Simulation summary

- Na4LiI5 [Immm], (100) surface, 8.9 Å film: optB88-vdW calculated lowest direct band-gap energy E<sub>dir</sub> 3.478 eV
- (001) Ca<sub>2</sub>NbN<sub>3</sub> surface [C2/c], 5.3-Å-thick slab: LDA calculated lowest direct band-gap energy E<sub>dir</sub> 1.972 eV
- (010) B<sub>3</sub>PAsSb surface [Cm], 6.8-Å-thick slab: HSE06 calculated lowest direct band-gap energy E<sub>dir</sub> 1.478 eV
- (11-20) AlB<sub>3</sub>As<sub>4</sub> surface [R3m], 8.7-Å-thick slab: SG4 calculated lowest direct band-gap energy E<sub>dir</sub> 0.675 eV
- (010) BaCu<sub>2</sub>Sb<sub>2</sub>Se<sub>6</sub> surface [P-1], 20.4-Å-thick slab: HISS calculated lowest direct band-gap energy E<sub>dir</sub> 1.653 eV
- (101) scheelite CaWO<sub>4</sub> surface, 4.7-Å-thick slab: vdW-DF-C09 calculated lowest direct band-gap energy E<sub>dir</sub> 5.140 eV
- RbMgAgTe<sub>2</sub> [I-4m2]: HISS+SOC calculated lowest direct band-gap energy E<sub>dir</sub> 2.431 eV
- (110) Zn<sub>2</sub>SeTe surface [I-42d], 14.5-Å-thick slab: r2SCAN+rVV10 calculated lowest direct band-gap energy E<sub>dir</sub> 2.120 eV [experiment: bulk ZnSe0.5Te0.5 (alloy, F-43m): band gap 2.3 eV]
- (001) KAsF<sub>6</sub> surface [C2/m], 4.2-Å-thick slab: r2SCAN calculated lowest direct band-gap energy E<sub>dir</sub> 7.081 eV
- (010) SrTa<sub>2</sub>O<sub>6</sub> surface [C2/m], 3.9-Å-thick slab: HSEsol calculated lowest direct band-gap energy E<sub>dir</sub> 4.896 eV [experiment: bulk SrTa2O6 (orthorhombic, Pnma): band gap 4.4 eV]
- (001) PdTeI surface [P4<sub>2</sub>/mmc], 11.2-Å-thick slab: rMS-RPBEl (remark: doubtful: the gap is so narrow that the bands may be crossed or inverted) calculated lowest direct band-gap energy E<sub>dir</sub> 0.235 eV
- NaAgIn2Te4 [I-42m]: PBEsol+D3(BJ) calculated lowest direct band-gap energy E<sub>dir</sub> 0.224 eV